Computed values

strontium zinc tungstate (Sr2ZnWO6) (space group No. 87) by DFT (PBEsol) => computed smallest direct gap 3.198 eV
Cs2AuBi (space group No. 63) by GW (G0W0 from PBEsol) => computed smallest direct gap 1.434 eV